Crystal	Space group	System	Functional	Remark	Result
CrMn2Ga	Fm-3m	-	r²SCAN	-	N(E) within ~0.4 eV of EF 1.380 states/eV per atom; electron spin polarization in an energy window around EF -22.90 %; largest on-site spin moment 3.503 μ_B
(0 1 0) BaMnF4 surface	#36	7.5-Å-thick slab	LDA+U	not the ground state	net spin moment 0.83 μ_B/atom
TiMo3Se8	#25	-	LDA	-	N(E) within ~0.4 eV of EF 0.383 states/eV per atom
ZrTi5	P-62m	(10-10) surface, 8.9 Å film	EAM (force field)	-	surface energy σ 1.49 J m⁻²
CaCu8Zn4	#12	Zn-site In, substituted fraction x = 1/8	HSE06	-	N(E) within ~0.4 eV of EF 0.288 states/eV per atom
InBiTe2	Cm	-	PBEsol	-	volume per atom 33.1 A^3/atom
(1 0 0) Ca2MoO5 surface	#5	8.6-Å-thick slab	PBEsol	-	surface energy σ 0.98 J m⁻²
2H-VSe2	P63/mmc	neutral H interstitial, 24-atom cell, V-rich	N12	doubtful: it includes the strain energy of another functional's geometry	formation energy -0.17 eV
AuCoF6	-	two-dimensional structure	BEEF-vdW	-	E_vac − E_CBM 7.77 eV
Hf4BN2	#63	N-site S, substituted fraction x = 1/12	MACE-MPA-0 (machine-learned potential)	-	energy of substitution 1.52 eV
Li2CuO2	#12	O-site S, substituted fraction x = 1/12	HSE06	doubtful	calculated maximum bandgap in the neighbourhood of the Fermi energy 2.238 eV
Ta7Nb7V7C12P2	#1	pair arrangement: intermediate	r²SCAN	doubtful: the reference from which the result counts may be unsound	defect pairing energy (negative when pairing is favourable) -0.117 eV
CaAuCuGe2	I-4m2	(100) surface, 10.6 Å film	mBEEF	doubtful: it includes the strain energy of another functional's geometry	surface energy σ 0.97 J m⁻²
ScIr2Ga4	R-3m	(0001) surface, 6.9 Å film	r2SCAN+D3(BJ)+SOC	-	N(E) within ~0.2 eV of EF 0.580 states/eV per atom
Ca2Ir3ZnGa4	#115	Ga-site Hg (site 2 of 3), substituted fraction x = 1/16	r2SCAN+SOC	-	N(E) within ~0.4 eV of EF 0.441 states/eV per atom
NbMoSn2S8	#25	Sn-site Sb (site 2 of 2), substituted fraction x = 1/4	rVV10	-	energy of substitution 0.32 eV
(1 0 1) PdFeOTe surface	#129	3.5-Å-thick slab	r²SCAN	doubtful: the cells may differ in a second way, such as a distortion that only some of them made, so their differences needn't come from the stated change	N(E) within ~0.2 eV of EF 0.557 states/eV per atom; electron spin polarization in an energy window around EF -28.48 %; largest on-site spin moment 3.235 μ_B
Ba8RhPtAg2	P2/m	neutral Ag vacancy, 24-atom cell	HSE06	-	N(E) within ~0.4 eV of EF 0.564 states/eV per atom
(11-20) ordered Ba0.5Sr0.5PtGa surface	#164	6.5-Å-thick slab	PBEsol	-	surface energy σ 0.94 J m⁻²
Cs2Br2Cl3F	#156	-	SevenNet-l3i5+D3(BJ) (machine-learned potential)	doubtful: it relaxed to a cell whose proportions differ from the given one's by over 8%	volume per atom 42.5 A^3/atom
A15 Nb3Te	-	Nb-site Li, 8.33% Li substitution	MVS	-	N(E) within ~0.4 eV of EF 0.549 states/eV per atom
(1 0 0) ordered In0.4Ga0.4Al0.2As surface	#119	6.2-Å-thick slab	HSE06	-	E_vac − E_CBM 4.59 eV
ZnCu	Fd-3m	-	LDA	-	N(E) within ~0.4 eV of EF 0.262 states/eV per atom
NbW3S6Se2	#156	neutral W-site vacancy (site 3 of 3), 48-atom simulation cell	LDA	-	N(E) within ~0.4 eV of EF 0.360 states/eV per atom